DFT results

Experimentally, SrCO3 (Pnma) has a = 5.11 Å (oP20, on the paper's own axes). At the rev-vdW-DF2 level, aragonite-type strontium carbonate shows a cell parameter a of 5.979 Å, a b of 5.127 Å and a c lattice constant of 8.423 Å.
At the HSE06+D3 level, rock-salt BaO (Fm-3m) shows a V/N of 20.4 Å^3/atom.